DFT results

When interstitial Ag in α-Al2O3 [R-3c] (charge +2, spin 1/2, about Ci symmetry) is calculated with PBEsol on HSE06 geometries, the total net spin on silver atoms is 0.41 electrons, the total net spin on aluminum atoms is 0.00 electrons and the total net spin on oxygen atoms is 0.59 electrons.